a free-standing (-111) film of 6 cation layers cut from monoclinic (P21/c) Hf0.5Zr0.5O2, Hf and Zr in alternate planes, bare, doped with 1 Mg for Hf and 1 O vacancy per 44 Å² cell, dopants in the outermost cation layer by LDA on r2SCAN+rVV10 geometries (remark: not checked against measurements) => solution energy (taking up rock-salt MgO and giving off monoclinic HfO2) 0.316 eV per Mg, change on doping in the vacuum-level step (face near the dopants minus far face) -0.26 eV